First-principles data

r2SCAN run on ScTiW2C3 [Cm, no. 8] finished: per-atom electron population of the occupied C(2p) states = 3.3, centre of gravity of the occupied C 2p states with respect to the Fermi energy = -4.38 eV
r2SCAN run on La2Pt4Al3Ge [P-4m2] finished: per-atom electron population of the occupied La(5d) states = 2.1, centre of gravity of the occupied La 5d states with respect to the Fermi energy = -2.74 eV, per-atom electron population of the occupied La(4f) states = 0.2, centre of gravity of the occupied La 4f states with respect to the Fermi energy = -2.14 eV, per-atom electron population of the occupied Pt(5d) states = 9.0, centre of gravity of the occupied Pt 5d states with respect to the Fermi energy = -3.82 eV
r2SCAN+rVV10 run on BaZnSn2S6 [C2/c, no. 15] finished: per-atom electron population of the occupied Ba(5p) states = 6.0, centroid of the occupied Ba 5p PDOS (E_VBM = 0) = -12.19 eV, per-atom electron population of the occupied Zn(3d) states = 10, centroid of the occupied Zn 3d PDOS (E_VBM = 0) = -6.07 eV, per-atom electron population of the occupied Sn(5s) states = 1.2, centroid of the occupied Sn 5s PDOS (E_VBM = 0) = -8.19 eV
r2SCAN run on Sr4ScIn5 [P4/mmm, no. 123] finished: per-atom electron population of the occupied Sc(3d) states = 1.7, centre of gravity of the occupied Sc 3d states with respect to the Fermi energy = -1.51 eV, per-atom electron population of the occupied In(5s) states = 1.5, centre of gravity of the occupied In 5s states with respect to the Fermi energy = -5.26 eV, per-atom electron population of the occupied In(5p) states = 2.6, centre of gravity of the occupied In 5p states with respect to the Fermi energy = -1.47 eV